## orthorhombic AlFeSi (Fdd2, No. 43)
r²SCAN results
energy above competing phases: 116 meV/atom
states at Fermi level: 0.20 per eV per atom

## InZr2AsTe2 (P-3m1)
r2SCAN+rVV10 results
energy above competing phases: 37 meV/atom
states at Fermi level: 0.28 per eV per atom

## tetragonal Al3Ru8Ge4Si3 (P4mm, No. 99)
r²SCAN results
energy above competing phases: 35 meV/atom
states at Fermi level: 0.20 per eV per atom

## tetragonal Pt54RhRu5Er20 (I4, No. 79)
r²SCAN results
energy above competing phases: 49 meV/atom
states at Fermi level: 0.66 per eV per atom

## Li2CoN (P-3m1)
r²SCAN results
energy above competing phases: -18 meV/atom

## AuInO2 (Cmcm)
r²SCAN results
remark: with spin-orbit coupling
energy above competing phases: 51 meV/atom

## tetragonal Co2Re2YCa2Si4 (I-4m2, No. 119)
r²SCAN results
energy above competing phases: 126 meV/atom
states at Fermi level: 0.58 per eV per atom

## cubic Ga2Zn3Sr6Ge2Se16 (I213, No. 199)
r2SCAN+rVV10 results
energy above competing phases: 20 meV/atom

## tetragonal Ca10Sb2Te7 (I-4m2, No. 119)
r2SCAN+rVV10 results
energy above competing phases: 44 meV/atom

## tetragonal CdCuAgSiSe4 (I-4, No. 82)
r²SCAN results
energy above competing phases: 0 meV/atom
cohesive energy: 3.29 eV/atom

## orthorhombic La3NTe3 (Cmce, No. 64)
r2SCAN+rVV10 results
energy above competing phases: 2 meV/atom

## Pb3TaF11 (Cmcm)
r2SCAN+rVV10 results
energy above competing phases: 9 meV/atom

## Ca20Si8O33(CO3)3 (P1)
r²SCAN results
energy above competing phases: 49 meV/atom
cohesive energy: 6.12 eV/atom

## Ca7Mn8Si17O48 (P1)
r2SCAN+U results
energy above competing phases: 70 meV/atom

## monoclinic TiSi17N24 (Pm, No. 6)
r²SCAN results
energy above competing phases: 26 meV/atom

## rhombohedral PdCd16Te16 (R3m, No. 160)
r²SCAN results
energy above competing phases: 31 meV/atom

## monoclinic CrAl16Pb7Se16S16 (P2, No. 3)
HSEsol results
remark: with spin-orbit coupling
energy above competing phases: 43 meV/atom

## Pb2HfSnO6 (R3)
HSE06 results
remark: with spin-orbit coupling
energy above competing phases: 71 meV/atom

## rhombohedral Al2Ga2Rh2Mn (R-3m, No. 166)
r²SCAN results
energy above competing phases: 69 meV/atom
cohesive energy: 4.53 eV/atom
states at Fermi level: 0.31 per eV per atom

## Tl2CaTe2 (R-3m)
r2SCAN+rVV10 results
energy above competing phases: 35 meV/atom

## monoclinic Ga2Hf6Y4N5 (C2/m, No. 12)
GGA-PBEsol results
energy above competing phases: 30 meV/atom

## hexagonal Co2Fe3Mn3Zr4 (P-6m2, No. 187)
r²SCAN results
energy above competing phases: 23 meV/atom
states at Fermi level: 0.47 per eV per atom

## orthorhombic Rh2NiTi (Cmcm, No. 63)
r²SCAN results
energy above competing phases: 30 meV/atom

## Li4Ag5CuCd4In10S24 (P-4)
r2SCAN+rVV10 results
energy above competing phases: 27 meV/atom

## cubic potassium auride (Pm-3m, No. 221)
r2SCAN+rVV10 results
remark: with spin-orbit coupling
energy above competing phases: 66 meV/atom

## rhombohedral Sc2BiSbO6 (R3, No. 146)
r²SCAN results
remark: with spin-orbit coupling
energy above competing phases: 98 meV/atom

## orthorhombic Ti3Te7 (Pmmn, No. 59)
r2SCAN+D4 results
remark: with spin-orbit coupling
energy above competing phases: 51 meV/atom

## orthorhombic BeW4B4 (Cmcm, No. 63)
r²SCAN results
remark: with spin-orbit coupling
energy above competing phases: 61 meV/atom

## monoclinic MnB3 (C2/m, No. 12)
r²SCAN results
energy above competing phases: 101 meV/atom
states at Fermi level: 0.17 per eV per atom

## tetragonal InNb2Ta7S2 (P4/mmm, No. 123)
r²SCAN results
remark: with spin-orbit coupling
energy above competing phases: 52 meV/atom

## UAl4C4 (I4/m)
r²SCAN results
remark: with spin-orbit coupling
energy above competing phases: 52 meV/atom

## Ba11SrLu23AgO48 (P1)
r²SCAN results
energy above competing phases: 59 meV/atom